First-principles data

At the r2SCAN+rVV10 level, rutile-structured TiO2 (P1 film, (101) orientation, epitaxially clamped to SnO2) (remark: not checked against measurements) shows a strain energy referenced to the fully relaxed, stress-free cell of 116.0 meV per formula unit, a mean in-plane stress σ∥ (tension positive) of 11.4 GPa, an in-plane film strain due to the basal lattice mismatch (positive if tensile) of 3.56 % and an in-plane strain εc imposed through lattice constant c (tensile > 0) of 8.48 %.
At the r2SCAN+rVV10 level, perovskite BaTiO3 ((001) film clamped to the lattice of LaNiO3, space group P4mm) (remark: not checked against measurements) shows a strain energy referenced to the fully relaxed, stress-free cell of 208.9 meV per formula unit, a mean in-plane stress σ∥ (tension positive) of -11.1 GPa and an in-plane biaxial strain (tensile positive) of -4.99 %.